| Formula | Functional | Remark | Mass density ρ_m [g cm⁻³] |
|---|---|---|---|
| a-La₂₀.₃Nb₁₄.₁O₆₅.₆ | r2SCAN+rVV10 | a learned potential made the glass | 5.63 |
| a-Al₁₈.₈Si₁₈.₈O₅₆.₂N₆.₂ | r2SCAN+rVV10 | a learned potential made the glass | 2.75 |